compound, case, method, remark, ¹⁴N nuclear quadrupole coupling constant [MHz], spin-up minus spin-down electron count in the atom's Voronoi cell [electrons]
AlN, "Zr_Al–B_Al center, charge -1, spin 1, about Cs symmetry, nucleus: N with 3 Al at 1.83 to 1.85 Å and 1 Zr at 2.40 Å, 2.4 Å from the atom with the most spin", r2SCAN on HSE06 geometries, sensitive to the k-mesh, 0.18, 0.102